When the (01-12) surface of Mg2CoCr3S8 (R-3m) (ending in half a plane of Cr over 2 S) is calculated with DFT (r2SCAN), the occupied surface-state level above the bulk VBM is 0.62 eV and the half the trace of the surface stress tensor (tensile positive) is 1.4 N/m. We ran DFT (r2SCAN) on the (10-10) surface of Cs3B6H12Se4Br (P63mc, hexagonal) (outermost layer 2 H, subsurface Se, B, a half-occupied layer of H, B2H2 and Se) and found that its occupied surface-state level above the bulk VBM is 0.64 eV and its half the trace of the surface stress tensor (tensile positive) is 0.2 N/m. When the (10-11) surface of Cu2GaCrO4 (P-3m1) (ending in half a plane of O over half a plane of CuO, half a plane of Cr, half a plane of CuO, half a plane of O and Ga) is calculated with r2SCAN+U, the occupied surface-state level above the bulk VBM is 0.67 eV, the onset of empty surface states below the bulk CB edge is 0.16 eV and the half the trace of the surface stress tensor (tensile positive) is 0.4 N/m. When the (010) surface of MgZnS2 (magnesium zinc sulfide) (Pmc21, orthorhombic) (outermost layer ZnS, subsurface MgS) is calculated with DFT (r2SCAN), the occupied surface-state level above the bulk VBM is 0.19 eV and the half the trace of the surface stress tensor (tensile positive) is 0.0 N/m. We ran DFT (r2SCAN) on the (100) surface of zinc-blende MnSe (F-43m) (ending in half a plane of Mn over Se) and found that its occupied surface-state level above the bulk VBM is 1.02 eV and its half the trace of the surface stress tensor (tensile positive) is -1.0 N/m. We ran DFT (r2SCAN) on the (0001) surface of BaZn2V2O8 (barium zinc vanadium oxide) (P-3, trigonal) (outermost layer a half-occupied layer of Ba, subsurface 3 O) and found that its occupied surface-state level above the bulk VBM is 0.18 eV and its half the trace of the surface stress tensor (tensile positive) is -1.4 N/m. We ran DFT (r2SCAN) on the (110) surface of rock-salt scandium nitride (outermost layer ScN, subsurface ScN) and found that its occupied surface-state level above the bulk VBM is 0.11 eV and its half the trace of the surface stress tensor (tensile positive) is 0.5 N/m. We ran DFT (r2SCAN) on the (110) surface of MgAlF5 (magnesium aluminum fluoride) (Immm, orthorhombic) (outermost layer a half-occupied layer of F, subsurface F and MgAlF2) and found that its occupied surface-state level above the bulk VBM is 1.09 eV and its half the trace of the surface stress tensor (tensile positive) is 2.5 N/m. When the (201) surface of cubic scandia (outermost layer O, subsurface Sc, ScO2, 2 O and O) is calculated with DFT (r2SCAN), the occupied surface-state level above the bulk VBM is 0.75 eV, the onset of empty surface states below the bulk CB edge is 0.11 eV and the half the trace of the surface stress tensor (tensile positive) is -0.7 N/m. We ran DFT (r2SCAN) on the (001) surface of Cd2Si2AsP3 (C2) (ending in half a plane of As over Cd) and found that its occupied surface-state level above the bulk VBM is 0.14 eV, its onset of empty surface states below the bulk CB edge is 0.27 eV and its half the trace of the surface stress tensor (tensile positive) is 2.5 N/m. When the (101) surface of LiScF4 (lithium scandium tetrafluoride) (I41/a, tetragonal) (outermost layer F, subsurface Li) is calculated with DFT (r2SCAN), the occupied surface-state level above the bulk VBM is 0.52 eV, the onset of empty surface states below the bulk CB edge is 0.11 eV and the half the trace of the surface stress tensor (tensile positive) is 0.4 N/m. We ran DFT (r2SCAN) on the (100) surface of YIrF7 (yttrium iridium fluoride) (P21/c, monoclinic) (outermost layer F, subsurface F) and found that its occupied surface-state level above the bulk VBM is 0.39 eV and its half the trace of the surface stress tensor (tensile positive) is 1.1 N/m. When the (011) surface of monoclinic copper niobate (outermost layer O, subsurface O, Nb, O, NbO, 2 O, O and Nb) is calculated with DFT (r2SCAN), the occupied surface-state level above the bulk VBM is 0.16 eV, the onset of empty surface states below the bulk CB edge is 0.47 eV and the half the trace of the surface stress tensor (tensile positive) is -0.8 N/m. When the (001) surface of Sr3Se2S (Immm, orthorhombic) (outermost layer Se, subsurface Sr) is calculated with r2SCAN+rVV10, the occupied surface-state level above the bulk VBM is 0.67 eV and the half the trace of the surface stress tensor (tensile positive) is 0.6 N/m. When the (100) surface of tetragonal strontium nickel tungstate (outermost layer O, subsurface O) is calculated with r2SCAN+U, the occupied surface-state level above the bulk VBM is 0.46 eV, the onset of empty surface states below the bulk CB edge is 0.63 eV and the half the trace of the surface stress tensor (tensile positive) is 0.4 N/m. We ran r2SCAN+rVV10 on the (001) surface of Mg(ClO4)2·2H2O (C2/m, monoclinic) (outermost layer O, subsurface Cl) and found that its occupied surface-state level above the bulk VBM is 0.49 eV and its half the trace of the surface stress tensor (tensile positive) is -0.2 N/m. When the (010) surface of mullite-type LaMn2O5 (outermost layer 2 O, subsurface La) is calculated with r2SCAN+U, the occupied surface-state level above the bulk VBM is 0.72 eV, the onset of empty surface states below the bulk CB edge is 0.68 eV and the half the trace of the surface stress tensor (tensile positive) is 1.1 N/m. We ran r2SCAN+U on the (11-20) surface of Sr3NiPtO6 (strontium nickel platinum oxide) (R-3c, rhombohedral) (outermost layer 2 Sr, subsurface 2 O) and found that its occupied surface-state level above the bulk VBM is 0.13 eV, its onset of empty surface states below the bulk CB edge is 0.46 eV and its half the trace of the surface stress tensor (tensile positive) is 1.4 N/m. When the (101) surface of SrCaSi (strontium calcium silicide) (Pnma, orthorhombic) (outermost layer SrSi, subsurface Sr) is calculated with DFT (r2SCAN), the occupied surface-state level above the bulk VBM is 0.18 eV, the onset of empty surface states below the bulk CB edge is 0.11 eV and the half the trace of the surface stress tensor (tensile positive) is 0.1 N/m. When the (001) surface of Sr3Ge2B6O16 (P-1, triclinic) (outermost layer a half-occupied layer of O, subsurface GeO, a half-occupied layer of O and BO) is calculated with DFT (r2SCAN), the occupied surface-state level above the bulk VBM is 2.51 eV and the half the trace of the surface stress tensor (tensile positive) is 0.7 N/m. When the (101) surface of BaMgSi (barium magnesium silicide) (Pnma, orthorhombic) (outermost layer Ba, subsurface BaSi) is calculated with DFT (r2SCAN), the occupied surface-state level above the bulk VBM is 0.13 eV and the half the trace of the surface stress tensor (tensile positive) is 0.7 N/m. When the (10-10) surface of ScF3 (scandium fluoride) (P6/mmm, hexagonal) (outermost layer a half-occupied layer of ScF, subsurface 2 F) is calculated with DFT (r2SCAN), the occupied surface-state level above the bulk VBM is 0.33 eV and the half the trace of the surface stress tensor (tensile positive) is 0.7 N/m. When the (100) surface of BaAg4Te3 (barium silver telluride) (P4/mmm, tetragonal) (outermost layer a half-occupied layer of Ag2Te2, subsurface BaAg2Te) is calculated with r2SCAN+rVV10, the occupied surface-state level above the bulk VBM is 0.32 eV and the half the trace of the surface stress tensor (tensile positive) is -0.4 N/m. When the (100) surface of defect chalcopyrite manganese thiogallate (outermost layer a half-occupied layer of S, subsurface a half-occupied layer of S and MnGa2) is calculated with DFT (r2SCAN), the occupied surface-state level above the bulk VBM is 0.75 eV and the half the trace of the surface stress tensor (tensile positive) is -0.1 N/m. When the (100) surface of Cs2CrO4 (Pnma) (ending in Cs over O) is calculated with DFT (r2SCAN), the occupied surface-state level above the bulk VBM is 0.19 eV and the half the trace of the surface stress tensor (tensile positive) is 0.1 N/m. When the (10-11) surface of SrBi2O6 (strontium bismuth oxide) (P-31m, trigonal) (outermost layer O, subsurface O and Bi) is calculated with DFT (r2SCAN), the occupied surface-state level above the bulk VBM is 0.50 eV and the half the trace of the surface stress tensor (tensile positive) is 0.8 N/m. We ran r2SCAN+U on the (10-14) surface of VSiF6 (R-3) (ending in F over F and VSiF2) and found that its occupied surface-state level above the bulk VBM is 0.26 eV, its onset of empty surface states below the bulk CB edge is 1.64 eV and its half the trace of the surface stress tensor (tensile positive) is 0.5 N/m. When the (0001) surface of dolomite-type SrSn(BO3)2 (outermost layer a half-occupied layer of Sr, subsurface BO3) is calculated with DFT (r2SCAN), the occupied surface-state level above the bulk VBM is 0.39 eV and the half the trace of the surface stress tensor (tensile positive) is -1.7 N/m. We ran DFT (r2SCAN) on the (111) surface of Na5VO5 (sodium vanadium oxide) (Pbcm, orthorhombic) (outermost layer a half-occupied layer of Na4O2, subsurface 2 Na) and found that its occupied surface-state level above the bulk VBM is 0.28 eV, its onset of empty surface states below the bulk CB edge is 0.15 eV and its half the trace of the surface stress tensor (tensile positive) is 0.0 N/m. We ran r2SCAN+rVV10 on the (012) surface of C8H4ClN2OTl (P21/c, monoclinic) (outermost layer H, subsurface TlH2 and C) and found that its occupied surface-state level above the bulk VBM is 0.10 eV, its onset of empty surface states below the bulk CB edge is 0.18 eV and its half the trace of the surface stress tensor (tensile positive) is 0.0 N/m. When the (10-1) surface of double perovskite Sr2GdSbO6 (outermost layer O, subsurface O and O) is calculated with DFT (r2SCAN), the occupied surface-state level above the bulk VBM is 0.39 eV, the onset of empty surface states below the bulk CB edge is 1.25 eV and the half the trace of the surface stress tensor (tensile positive) is 1.4 N/m. When the (10-10) surface of 6H-perovskite Ba3MgRu2O9 (outermost layer a half-occupied layer of Ba2Mg2, subsurface O) is calculated with DFT (r2SCAN), the occupied surface-state level above the bulk VBM is 0.35 eV and the half the trace of the surface stress tensor (tensile positive) is 0.0 N/m.